Computed values

CdHg3Ge2Te8 (space group C2, #5) was studied in DFT (r2SCAN), where its electron effective mass equals 0.11 electron masses.